crystal; system; functional; remark; result
sapphire (Al2O3); Li at the Al position (LiAl), charge -2, atom: O with 3 Al at 1.79 to 1.87 Å and 1 Li at 1.92 Å, 1.9 Å from the defect; HSE06 ΔSCF on r²SCAN geometries; such values missed their lab check; ΔBE(O 1s) vs. defect-free bulk -1.66 eV
gas-phase reaction between OsO4 and SiH4 yielding the addition product OsH(O)3(SiH3O); -; transition-state theory with Eckart tunneling on CCSD(T)//ωB97X-D3(BJ); "not checked against measurements; may be far slower at low pressure; its basis overbinds saddles with such heavy atoms, so the barrier is probably too low"; "log10 of the high-pressure-limit rate constant (cm³ molecule⁻¹ s⁻¹) at 100 °C -31.2; log10 of the high-pressure-limit rate constant (cm³ molecule⁻¹ s⁻¹) at 200 °C -27.2; log10 of the high-pressure-limit rate constant (cm³ molecule⁻¹ s⁻¹) at 300 °C -24.6; log10 of the high-pressure-limit rate constant (cm³ molecule⁻¹ s⁻¹) at 400 °C -22.7"
wet-etch step in which HF and H3O⁺ in water jointly break the Si-O bond of the SiO2 cluster model Si(OH)F2-OSi(OH)3; 3 further explicit waters, etchant at 1 mol/L, its parts already together, associative path; r²SCAN-D4/SMD//B3LYP-D4; this method missed its lab check; "ΔG‡(25 °C, largest rise from reactants or any earlier minimum) 38.7 kJ/mol; log10 of the per-bond transition state theory rate in s⁻¹ at 25 °C with 1 M preformed etchant complex 6.0"
Ge(111) surface with Cl termination; "reaction Si2H6(g) + Cl* → SiH3* + SiH3Cl(g) (exchange with a surface group; the two bonds swap partners) at a surface Ge atom, 1.25 nm² cell"; HSE06-D3(BJ)//r²SCAN+rVV10; not checked against measurements; "E_ads before reaction (negative = bound) -0.25 eV; reaction energy ΔE, separated reactants → separated products -0.81 eV"
perovskite SrTiO3 supercell of 8 formula units with 1 Ti replaced by Y and another 1 by Ta; lowest arrangement found, stress-free, space group P1, pseudocubic axes a ≤ b ≤ c, single domain at 0 K and fixed strain; DFT-LDA; "the same calculation in r2SCAN+rVV10 missed its lab check; the cell is polar, so this may be a frozen ferroelectric's response; omits the quantum motion that keeps real SrTiO3 non-polar"; "lowest principal static dielectric constant 46.2; intermediate principal static relative permittivity 75.5; largest principal static dielectric constant 83.2"
aqueous conversion of [Fe(CN)(H2O)5]²⁺ (octahedral, sextet, ligand bound by 1 C) to [Fe(HCN)(OH)(H2O)4]²⁺ (octahedral, sextet, ligand bound by 1 N, protonated at C); "balanced by liquid water; ligand, in any protonation state: cyanide"; LC-ωPBE-D3(BJ)/SMD//B3LYP-D4 with no outer waters; not checked against measurements; standard Gibbs free energy change at 25 °C -19.0 kJ/mol
electron-impact dissociative attachment of SiBr2I gas forming SiBr2 and I⁻; -; CCSD(T)//ωB97X-D3(BJ); not checked against measurements; thermochemical threshold at 0 K -1.59 eV
HfO2 (monoclinic, (001) orientation) on SiO2 (amorphous); "Hf atom (bonded to 6 O at 2.10 to 2.52 Å and 1 Hf at 3.81 Å; 1.9 Å from the defect's centre; 1.4 Å into the monoclinic HfO2 from the interface) at an O vacancy (charge -1; spin moment 1 μB; 1.5 Å into the monoclinic HfO2 from the interface) in a stack"; r²SCAN ΔSCF on HSE06 geometries; "atoms' shifts narrowly missed their lab check; one small model of the interface; the mean of any spin-split line; the frozen core made Hf's shifts 21% too large in test molecules"; Hf 4f core-level shift (CLS) referenced to the mean binding energy within the m-HfO2 in the absence of the defect -1.38 eV